Simulation summary

Task: estimate the r2SCAN+U fit to orders, Monte Carlo result for FeTiO3 (P-1) (transition: Néel).
Answer: T_N from exchange constants fitted to spin-configuration energies 32 K
Measurements on FeTiO3 (ilmenite, R-3) find a Néel temperature of 56 K (approximate; ilmenite phase in lunar breccia, magnetic susceptibility).

Task: estimate the r2SCAN+U fit to orders, Monte Carlo result for orthorhombic BaFe2O4 (barium monoferrite) (Cmc2_1) (transition: Néel).
Answer: T_N from exchange constants fitted to spin-configuration energies 724 K
As measured, BaFe2O4 (Cmc21) has a Néel temperature of 880 K (orthorhombic).